Simulation summary

Within HSE06, Sc₃K₃Se₂STe₃ (No. 8) (-0.8% uniaxial strain parallel to [100]) is found to have a calculated E_g^dir of 2.308 eV.
In₂BNP₂ (No. 8) was studied in PBEsol (remark: without LO-TO splitting), where its highest-frequency Γ mode without LO–TO splitting equals 934 1/cm.